V_O complex with 2 N replacing 2 neighboring O, near the a-HfO₂/a-In₃GaZn₂O₈ interface, 0.5 Å into the amorphous In3GaZn2O8 from interface 1 / r²SCAN (remark: one site in one model; a metastable level in HSE06; the glass itself may hold the carrier; the defect moves or rebonds away from this site; a nearby site is lower; a lower state of another sort isn't counted; includes a wider rearrangement of the stack; the same calculation in HSE06 missed its lab check) / (+4/+3) charge transition level above the VBM of amorphous In₃GaZn₂O₈: 0.76 eV